DFT results

crystal  system  theory  remark  out-of-plane IR intensity per cell [km/mol]
α-cristobalite SiO2(101) with 4.9 single silanols per nm²  band of the antisymmetric C-H stretch of CH3 bonded to C (2 modes per cell) at the reacting site after the step O-SiMe3* + ZnEt2 → O-ZnEt* + SiMe3Et (earlier: SiMe3(NMe2) binds at O-H and loses NMe2 as HNMe2), 1.6 nm² cell  rev-vdW-DF2  not checked against measurements; the product may have lower forms  17